First-principles data

With r2SCAN+rVV10, we obtain for the intermetallic YbPdBi(110) surface (F-43m) an E_vac − E_F of 3.90 eV.